DFT results

Formula; Space group; Method; b-axis electron effective mass [m_e]
MnBrCl; C2/m; r2SCAN+U+rVV10; 0.71